Computed values

Calculations on AuAlSe₂ (R3m) with DFT (PBEsol) yield an average volume per atom of 24.9 Å3/atom.
With DFT (PBEsol), we obtain for YGaN2 (Cm) an average volume per atom of 14.2 Å3/atom.